Calculated properties

PdNiGe (space group P4/nmm), (001) surface plane, 6.2 Å film / PBE / surface energy: 1.04 J/m2
AgCuIn₆ (space group C2/m), (110) surface plane, 7.8 Å film / PBE / surface energy: 0.32 J/m2
WMo₂ (space group Fmmm), (001) surface plane, 20.0 Å film / LDA (VWN) (remark: doubtful: it includes the strain energy of another functional's geometry) / surface energy: 3.28 J/m2
ordered AlP₀.₅As₀.₅ (space group R3m), (11-20) surface plane, 11.9 Å film / r²SCAN (remark: doubtful: it includes the strain energy of another functional's geometry) / surface energy: 0.93 J/m2
Pt₅NiSi₃ (space group Amm2), (010) surface plane, 5.6 Å film / PBEsol / surface energy: 1.87 J/m2
MnNiTe₂ (space group P-3m1), (10-10) surface plane, 3.5 Å film / PBEsol / surface energy: 0.58 J/m2
Ga3PAsSb (space group P3m1), (11-20) surface, 8.1 Å film / vdW-DF-cx (remark: doubtful: it includes the strain energy of another functional's geometry) / surface energy: 0.66 J/m2
Na₂CdSi (space group F-43m), (110) surface plane, 12.3 Å film / PBE / surface energy: 0.30 J/m2
Ni₃Sn₂Sb₂ (space group C2/m), (001) surface plane, 15.4 Å film / PBE (remark: doubtful: it includes the strain energy of another functional's geometry) / surface energy: 0.59 J/m2
ordered Cs₀.₅Rb₀.₅H (space group R-3m), (11-20) surface plane, 4.3 Å film / RPBE (remark: doubtful: it includes the strain energy of another functional's geometry) / surface energy: 0.13 J/m2
CuO (space group P4₂/mmc), (101) surface plane, 7.6 Å film / r²SCAN (remark: doubtful: it includes the strain energy of another functional's geometry) / surface energy: 0.79 J/m2
MgV₂O₆ (space group C2/m), (010) surface plane, 5.2 Å film / PET-MAD-S 1.6 (machine-learned potential) / surface energy: 0.46 J/m2
orthorhombic tridymite (SiO₂) (space group C222₁), (110) surface plane, 13.2 Å film / MACE-MPA-0+D3(BJ) (machine-learned potential) / surface energy: 1.84 J/m2; vs observed: SiO2 (phase not stated): mean surface energy = 0.287 J/m²
ordered GeS₀.₂Te₀.₈ (space group Cm), (010) surface plane, 6.2 Å film / LDA (remark: doubtful: it includes the strain energy of another functional's geometry) / surface energy: 0.50 J/m2
Al3Sn (space group I4/mmm), (100) surface, 8.5 Å film / PBEsol / surface energy: 0.72 J/m2
ordered Mg₂Si₀.₅Ge₀.₅ (space group R-3m), (11-20) surface plane, 6.8 Å film / PET-OMat-S (machine-learned potential) / surface energy: 0.79 J/m2
PtNiGe₂ (space group Pmc2₁), (110) surface plane, 12.4 Å film / PBEsol (remark: doubtful: it includes the strain energy of another functional's geometry) / surface energy: 1.25 J/m2
Sn₃Ge₂Pb (space group Imm2), (010) surface plane, 20.1 Å film / PET-OMAD-S (machine-learned potential) / surface energy: 0.73 J/m2
Ni (space group Fm-3m), (001) surface plane, 8.8 Å film / PBE / surface energy: 2.22 J/m2; vs observed: Ni (Fm-3m): mean surface energy = 2.28 J/m² (solid-vapor surface)
BaScO₂I (space group Cmcm), (100) surface plane, 9.1 Å film / revPBE (remark: doubtful: it includes the strain energy of another functional's geometry) / surface energy: 1.09 J/m2
rock-salt TiN (space group Fm-3m), (110) surface, 8.9 Å film / LDA / surface energy: 3.19 J/m2
ordered Cd₀.₅Mg₀.₅S (space group P3m1), (11-20) surface plane, 4.1 Å film / LDA (remark: doubtful: it includes the strain energy of another functional's geometry) / surface energy: 0.60 J/m2
LiTaO₃ (space group Cmcm), (010) surface plane, 15.0 Å film / PET-OMat-S (machine-learned potential) / surface energy: 2.69 J/m2
NiFe (space group R-3m), (10-10) surface plane, 4.3 Å film / PBEsol / surface energy: 2.60 J/m2
TiCrO₄ (space group Pmn2₁), (100) surface plane, 5.8 Å film / r²SCAN (remark: doubtful: it includes the strain energy of another functional's geometry) / surface energy: 1.12 J/m2
InScO₃ (space group C2/m), (100) surface plane, 5.8 Å film / PBE / surface energy: 0.80 J/m2
SnO2 (space group P3221), (0001) surface, 6.3 Å film / LDA / surface energy: 1.28 J/m2
NiSi2 (space group Fm-3m), (111) surface, 6.2 Å film / PBE (remark: doubtful: it includes the strain energy of another functional's geometry) / surface energy: 1.03 J/m2
ordered In₀.₅Al₀.₅P (space group R3m), (11-20) surface plane, 6.0 Å film / LDA / surface energy: 0.94 J/m2
InAlO₃ (space group Cc), (010) surface plane, 9.2 Å film / PBE+D3 (remark: doubtful: it includes the strain energy of another functional's geometry) / surface energy: 1.34 J/m2
CoNiSi (space group Pnma), (010) surface plane, 3.6 Å film / PBE (remark: doubtful: it includes the strain energy of another functional's geometry) / surface energy: 2.11 J/m2
PdSbTe (space group P213), (001) surface, 10.0 Å film / PET-OMat-S (machine-learned potential) / surface energy: 0.37 J/m2